Crystal; System; Theory; Remark; net growth per cycle (GPC) of Rh at 100 °C [atoms/nm²]
thermal ALD of Rh on Rh(111) from Rh(EtCp)(CO)2, then HI, then H2; doses: 10 Pa for 2 s then 100 Pa for 10 s then 100 Pa for 10 s, with 5 s purges; a mean-field microkinetic model on r2SCAN+rVV10//rev-vdW-DF2 (worse than guessing on published processes); "this model missed its lab check; the model has no sink for the precursor's carbon, so any that stays limits growth; the slab's lower magnetic state isn't used; no growth of Rh; that may be false, as this functional puts deposition too far uphill; not yet steady"; 0.036